Computed values

r2SCAN gives C on As's site next to interstitial Li in zinc-blende GaAs (F-43m) (in its lowest form at each charge) a lowest principal value of the elastic dipole (positive if it expands the crystal) (charge 0) of -9.2 eV, a middle principal value of the elastic dipole (positive if it expands the crystal) (charge 0) of -8.3 eV and a highest principal value of the elastic dipole (positive if it expands the crystal) (charge 0) of -8.3 eV. r2SCAN ΔSCF predicts that silicon substituting for aluminum complexed with tellurium substituting for arsenic in aluminum arsenide (AlAs) (charge 0, atom: Al with 3 As at 2.44 to 2.45 Å and 1 Te at 2.64 Å, 2.6 Å from the defect) (remark: such values missed their lab check, which had only other elements; one k-point can split like atoms by about 0.3 eV) has a core-level Al 2p binding-energy shift (relative to the perfect crystal) of 0.13 eV, an initial-state part of the Al 2p shift (relative to the perfect crystal) of 0.15 eV and a final-state (screening) part of the Al 2p shift (relative to the perfect crystal) of -0.02 eV. r2SCAN predicts that an O atom (bonded to 1 In and 3 Ga; 3.26 Å from the defect) at an O vacancy holding two H (charge +2; as one H on metal and a hydroxyl; the missing O was bonded to 2 Ga and 1 Zn; nearest metals Ga at 1.7 Å, Zn at 2.1 Å, Ga at 2.9 Å, Ga at 3.1 Å and Zn at 3.3 Å) in amorphous In-Ga-Zn oxide (In:Ga:Zn = 1:2:1) (remark: not checked against measurements; a learned potential made the glass; includes a lasting rearrangement of the glass; without the cell's charged background, about 0.2 eV higher per unit of positive charge; with the core hole its sign may differ) has an initial-state O 1s binding-energy shift (relative to its element's mean in the defect-free film) of 0.63 eV and an initial-state O 1s binding-energy shift (relative to the same atom without the defect) of 0.13 eV. r2SCAN on HSE06 geometries gives carbon substituting for oxygen in monoclinic gallium oxide (charge -1, spin 1/2, on the O site with 3 Ga at a mean 1.87 Å, about Cs symmetry, nucleus: O with 3 Ga at 1.87 to 1.94 Å, 3.06 Å from the atom with the most spin, mean of 2 alike) a quadrupole coupling eQVzz/h of ¹⁷O of 4.81 MHz and a net spin on the atom (in its Voronoi cell) of 0.013 electrons. r2SCAN on HSE06 geometries gives silicon substituting for hafnium complexed with an oxygen-site vacancy in polar orthorhombic hafnium oxide (Pca21, orthorhombic) (charge -3, spin 1/2, on the O site with 3 Hf at a mean 2.10 Å, about C1 symmetry, nucleus: O with 3 Hf at 2.04 to 2.10 Å, 2.89 Å from the atom with the most spin) (remark: the electron may be partly the host's own) a quadrupole coupling eQVzz/h of ¹⁷O of 1.79 MHz and a net spin on the atom (in its Voronoi cell) of 0.037 electrons. r2SCAN+rVV10 gives Ta(NtBu)(NEt2)3 adsorbed on bare β-Si3N4(0001) (intact molecule, surface coverage 0.67 nm^-2) (remark: the surface is metastable, as it has a lower form) a deformation energy of the surface of 1.18 eV, a deformation energy of the adsorbate of 2.39 eV, an interaction energy of the deformed adsorbate and surface of -7.83 eV and a nonlocal dispersion term of the adsorption energy of -1.35 eV. RPBE + transition-state theory with a kT/h prefactor gives a Ge dangling bond (backed by three Ge) near the interface of GeO2 on Ge(001) (0.9 Å into the Ge from interface 1, total charge 0, reaction: Ge-Cl + H2O → Ge-OH + HCl) (remark: one path at one site in one model; not checked against measurements) a log10 of the zero-point-corrected forward rate per second (at 125 °C) of 4.0 and a log10 of the zero-point-corrected forward rate per second (at 400 °C) of 7.9. r2SCAN gives nickel at the coincidence-lattice interface of molybdenum (110) with the nitrogen-terminated (0001) face of WC-type TaN (one solute atom per 1.05 nm², with TaN strained 1.4% and -0.7% to fit a 15:14 surface-cell match at 0.4° rotation) (remark: this method missed its lab check; an idealized interface, with no sites tried inside the TaN; the fracture surfaces are metastable) a Rice-Wang change in the work of separation per solute atom (negative if embrittling) (solute on the TaN fracture surface) of -0.26 eV and a change in the work of separation per area (solute on the TaN fracture surface) of -0.04 J/m².